Calculated properties

At the HISS level, V_O near the SiO2/GaN interface on the polar faces of GaN (1.1 Å into the amorphous SiO2 from interface 2, the N face, (000-1), of GaN against SiO2, total charge 0, reaction: Si-Si + H2O → Si-OH + H-Si) (remark: one path at one site in one model; the bonds that change differ from those named; not checked against measurements) shows an energy of the reaction-path starting point relative to the neutral site and H2O at infinite separation of -0.23 eV, a ΔE_TS vs. neutral site + H2O(g) of 2.04 eV and a final-state energy relative to the isolated neutral site and gas-phase H2O of 0.03 eV.